Calculated properties

r2SCAN shifted to the HSE06 gap predicts that triclinic Mo<sub>2</sub>RuSe<sub>4</sub> (No. 1) has a refractive index at 589 nm (at 38° from b) of 3.68, a refractive index at 589 nm (at 28° from a) of 3.82 and a refractive index at 589 nm (at 52° from c) of 3.91.
r2SCAN+rVV10 shifted to the HSE06 gap predicts that trigonal PuPbTlBr<sub>6</sub> (No. 163) has a refractive index at 589 nm (across c) of 1.94 and a refractive index at 589 nm (along c) of 1.89.
r2SCAN+rVV10 shifted to the HSE06 gap predicts that monoclinic Rb<sub>2</sub>SiTeSeS (No. 12) has a refractive index at 589 nm (along b) of 1.96, a refractive index at 589 nm (perpendicular to the ab plane) of 2.11 and a refractive index at 589 nm (along a) of 2.22.
r2SCAN shifted to the HSE06 gap gives orthorhombic RuZnLaSr<sub>3</sub>O<sub>8</sub> (No. 38) a refractive index at 589 nm (along a) of 2.31, a refractive index at 589 nm (along b) of 2.30 and a refractive index at 589 nm (along c) of 2.26.
r2SCAN shifted to the HSE06 gap predicts that monoclinic PbRb<sub>2</sub>P<sub>2</sub>O<sub>7</sub> (No. 15) has a refractive index at 589 nm (nearly perpendicular to the ab plane) of 1.70, a refractive index at 589 nm (at 5° from a) of 1.71 and a refractive index at 589 nm (along b) of 1.72.
r2SCAN shifted to the HSE06 gap predicts that tetragonal Cs<sub>2</sub>BaO<sub>4</sub> (No. 122) has a refractive index at 589 nm (across c) of 1.73 and a refractive index at 589 nm (along c) of 1.80.
r2SCAN+rVV10 shifted to the HSE06 gap gives BiScIn2S6 (P21/m) a refractive index at 589 nm (at 43° from c) of 2.87, a refractive index at 589 nm (at 17° from a) of 2.99 and a refractive index at 589 nm (along b) of 3.03.
r2SCAN shifted to the HSE06 gap gives orthorhombic CrAgGeS<sub>3</sub> (No. 63) a refractive index at 589 nm (along a) of 3.68, a refractive index at 589 nm (along b) of 3.76 and a refractive index at 589 nm (along c) of 3.92.